formula & space group & system & method & remark & result & experiment \\
\hline
GeAsSe & Pnna & 2D form, 1-layer-thick film & r²SCAN & - & E_vac − E_CBM 3.7 eV & - \\
Hf2CSn MAX phase & P63/mmc & - & PBEsol & - & N(E) within ~0.4 eV of EF 0.338 states/eV per atom & - \\
PtPdSi & C2/m & Pd-site In (In_Pd), substituted fraction x = 1/8 & PBEsol & - & N(E) within ~0.4 eV of EF 0.473 states/eV per atom & - \\
rock-salt lead monoselenide (001) surface & - & film thickness 15.5 Å & r²SCAN & - & E_vac − E_CBM 3.7 eV & PbSe (Fm-3m): electron affinity 4.2 eV \\
Na₂MnCl₄ & Pbam & neutral vacant Cl site (Va_Cl) (4-fold site), periodic cell with 28 atoms & PBE & - & total spin magnetic moment of the cell 19 Bohr magnetons; maximum atom-resolved spin moment 4.558 Bohr magnetons & - \\
Pt4SSe7 & Pm & - & r2SCAN+rVV10 & - & a-axis lattice constant 5.324 Å; unit-cell parameter b 7.412 Å; c 6.418 Å & - \\
HgCdSTe (11-20) surface & R3m & film thickness 8.9 Å & PBEsol & - & E_vac − E_CBM 4.1 eV & - \\
titanium monosilicide (100) surface & Cmmm & film thickness 5.4 Å & PBEsol & - & mean nearest-neighbour distance 2.635 Å; slab thickness d between the centres of the outermost atoms 3.680 Å; minimum atomic pair distance r_min 2.628 Å & - \\
tin(IV) oxide & - & (100) surface slab, around 7 angstroms thick, outermost oxygen swapped out for sulfur & PBE0@PBE & - & theoretical minimum direct band gap 1.786 eV & - \\
monoclinic tungsten diphosphide & - & - & vdW-DF2 & - & N(E) within ~0.2 eV of EF 0.281 states/eV per atom & - \\
6R-TaS2 & R3m & Br substituting for S (site 4 of 4), 1 in 16 & r²SCAN & - & N(E) within ~0.4 eV of EF 0.403 states/eV per atom & - \\
epsilon-tantalum(III) nitride (10-10) surface & P-62m & film thickness 16.6 Å & AM05 & doubtful: it includes the strain energy of another functional's geometry & surface formation energy 3.0 J m-2 & - \\
Bi₃SbSe₆ & - & 2D form & PBEsol & doubtful & E_vac − E_CBM 5.1 eV & - \\
Pd₄Sb₄Te₃Se & R3 & - & PBE & doubtful: it includes the strain energy of another functional's geometry & E_form -0.3 eV/atom & - \\
Ruddlesden-Popper barium orthoplumbate (001) surface & - & film thickness 6.7 Å & HSE06@PBE & - & E_vac − E_CBM 2.3 eV & - \\
Ge₃STe₂ & Cm & - & HSE06 & - & theoretical minimum direct band gap 0.720 eV & - \\